Simulation summary

Rh in place of one Ta atom in the top plane of the Ta(110) surface / RPBE on rescaled rev-vdW-DF2 geometries (remark: the same calculation in rev-vdW-DF2 missed its lab check on pure metals) / energy to replace one tantalum atom with rhodium using the elemental solids as reservoirs: -1.45 eV / segregation energy ΔE_seg referenced to a like site 4.6 Å beneath the surface (negative values favour this site): -0.13 eV
the reaction Ni(tmeda)Cl2* + AlCl3* → Ni(tmeda)Cl* + AlCl4* on Al-terminated Ni2Al3(10-11), tmeda: tetramethylethylenediamine / r²SCAN+rVV10//rev-vdW-DF2 (remark: this method puts whole depositions too far uphill) / surface reaction energy ΔE, each adsorbate in its own cell: 0.15 eV
cleavage of the Cd–S bond by HCl in water for the Cd(OH)(H2O)2-SH cluster model of CdS, 1 M pre-complexed etchant, +3 explicit H2O, new metal-ligand bond forms first / PBE0-D3(BJ)/SMD//B3LYP-D4 (remark: this method missed its lab check; the change with temperature is unreliable; the metal has fewer neighbors than in many solids, so may react far more easily than its film; the metal may hold too few waters; ωB97M-V's barriers on metals are below measured ones) / log10 k (Eyring, per bond, k in s⁻¹, 80 °C, 1 M preassociated etchant): 2.9
amorphous Ga-Zn oxide (Ga:Zn = 5:1), O atom (bonded to 2 Ga and 1 Zn; 2.84 Å from the defect) at an O vacancy (charge 0; the missing O was bonded to 3 Ga; nearest metals Ga at 1.5 Å, Ga at 1.6 Å, Ga at 2.3 Å, Ga at 3.4 Å and Ga at 3.4 Å) / LAK on r²SCAN geometries (remark: such values missed their lab check; a learned potential made the glass) / C_Q(¹⁷O): 4.71 MHz